Simulation summary

Calculations on SrLa2 in I4/mmm with r2SCAN yield an electronic density of states near the Fermi level (within about 0.2 eV) of 1.200 states/eV per atom and a Fermi velocity averaged over the Fermi surface of 2.914 10⁵ m/s. Calculations on an isolated sheet of Te2As2Se with WC yield an electron affinity of 4.11 eV. With mBEEF, we obtain for the (111) surface of Mn3Pt in Pm-3m (6.2 Å thick film) (remark: doubtful) a vacuum work function of 4.65 eV. With r2SCANh, we obtain for Sr incorporated on the Rb sublattice in Rb2NiCl5 in I4mm (1 out of 8) a computed maximum bandgap in the neighbourhood of the Fermi energy of 1.017 eV, a computed E_gap (HOMO-LUMO) of 0.387 eV, a net spin magnetization integrated over the cell of 5 μ_B and a largest on-site spin moment of 1.419 μ_B. Calculations on the (111) surface of PuGe3 in Pm-3m (9.7 Å film) with PBEsol+D3(BJ) (remark: not the ground state; doubtful: it includes the strain energy of another functional's geometry) yield a surface energy of 1.75 J m⁻². Calculations on the (001) surface of NbNi4 in Imma (12.2 Å film) with LDA (remark: doubtful: it includes the strain energy of another functional's geometry) yield a surface energy of 2.72 J m⁻². Calculations on a neutral vacant O site in BaOsCoO6 in P312 (27-atom supercell) with r2SCAN+rVV10 (remark: doubtful) yield a net spin magnetization integrated over the cell of 1 μ_B and a largest on-site spin moment of 1.053 μ_B. With HSE06, we obtain for the (110) surface of Ag2In3Bi in Fmm2 (9.9 Å thick film) (remark: doubtful: it includes the strain energy of another functional's geometry) a surface energy of 0.48 J m⁻².